DFT results

Compound, Space group, System, Method, Remark, Result
CaRhCu4, F-43m, "neutral Cu vacancy, 24-atom cell", vdW-DF3-opt1, -, density of states within about 0.4 eV of the Fermi level 0.432 states/eV per atom
MgPtTe, F-43m, "neutral Mg vacancy, 24-atom cell", LAK, -, density of states within about 0.4 eV of the Fermi level 0.161 states/eV per atom
PdCs2Cl4, "P4/mmm, no. 123", -, r²SCAN, -, calculated gap between filled and empty levels 2.011 eV
Ca5SbP2, "Fmmm, no. 69", "substitutional selenium on the phosphorus site, 1 out of 8", r2SCAN+SOC, doubtful: it includes the strain energy of another functional's geometry, substitution energy -0.99 eV